Computed values

| crystal | symmetry | theory | result |
|---|---|---|---|
| lithium strontium nitride (LiSrN) | P42/mmc | DFT-r2SCAN | Froehlich coupling parameter of the electron polaron 0.743; binding energy of the electron polaron 41 meV; electron polaron effective mass 0.31 m_0; valence-band Fröhlich constant 1.87; hole polaron binding energy 104 meV; effective mass of the hole polaron 2.4 m_0 |
| magnesium zinc tin oxide (MgZnSnO4) | Imma | DFT-r2SCAN | Froehlich coupling parameter of the electron polaron 1.25; binding energy of the electron polaron 90 meV; electron polaron effective mass 0.35 m_0; valence-band Fröhlich constant 3.86; hole polaron binding energy 296 meV; average LO phonon energy 71 meV |
| Mg2SiO4 | P-3m1 | DFT-r2SCAN | Froehlich coupling parameter of the electron polaron 2.06; binding energy of the electron polaron 168 meV; electron polaron effective mass 0.63 m_0; valence-band Fröhlich constant 6.32; average LO phonon energy 79 meV |
| zirconium nickel ruthenium antimonide (Zr2NiRuSb2) | I-42d | DFT-r2SCAN | Froehlich coupling parameter of the electron polaron 0.321; binding energy of the electron polaron 10 meV; electron polaron effective mass 0.78 m_0; valence-band Fröhlich constant 0.283; hole polaron binding energy 9.0 meV; effective mass of the hole polaron 0.61 m_0 |